Li2CdZnP2 (R3m), -1.5% uniaxial strain along [1-100]
functional: HSE06@PBE
calculated E$_{g}$: 1.60 eV

InGa$_{7}$Se$_{4}$S$_{4}$ (Cm)
functional: HSE06@PBE
calculated E$_{g}$: 1.84 eV

Cs2SnF6 (P-3m1)
functional: HSE06@PBE
calculated E$_{g}$: 7.59 eV

Y$_{2}$SiGeO$_{7}$ (Cm), -3% uniaxial deformation along [010]
functional: HSEsol
calculated E$_{g}$: 6.14 eV

Cd$_{2}$Zn$_{2}$S$_{3}$Se (P3m1), (0001) in-plane biaxial strain of +1.5%
functional: DFT-PBE
calculated E$_{g}$: 0.91 eV

TiBr3, sheet, +1.5% uniaxial strain along a shortest lattice vector
functional: DFT-PBE
calculated E$_{g}$: 0.00 eV

Rb4ZrSe4 (P-43m), on the lattice of Rb4TiSe4
functional: DFT-HSE06
calculated E$_{g}$: 3.70 eV

lanthanum bismuth oxide (LaBiO$_{3}$) (R3c)
functional: DFT-r2SCAN
calculated E$_{g}$: 3.60 eV

Ga$_{5}$P$_{2}$As$_{2}$Sb (Imm2)
functional: DFT-PBEsol
calculated E$_{g}$: 0.43 eV

Re$_{4}$S$_{2}$SeTe$_{5}$ (Pm)
functional: LDA (VWN)
calculated E$_{g}$: 0.00 eV

Sr2OSe (R-3m), on the lattice of Sr2OTe
functional: GW (G0W0@PBE)
calculated E$_{g}$: 3.01 eV

barium lead zirconium oxide (BaPbZr$_{2}$O$_{6}$) (P4/mmm), using the BaPbTi$_{2}$O$_{6}$ cell parameters
functional: LDA+U
calculated E$_{g}$: 3.61 eV

WTe2, sheet, -0.75% biaxial strain in its plane
functional: DFT-r2SCAN
calculated E$_{g}$: 0.00 eV

TaVRe (Imma), on the lattice of HfVRe
functional: DFT-r2SCAN
calculated E$_{g}$: 0.00 eV

SnTeO$_{4}$ (Cmmm), pressure: 5 GPa
functional: GW (G0W0@PBE)
calculated E$_{g}$: 1.35 eV

rhombohedral NdOF (R-3m), -3% biaxial strain in the (0001) plane
functional: DFT-PBEsol
calculated E$_{g}$: 0.22 eV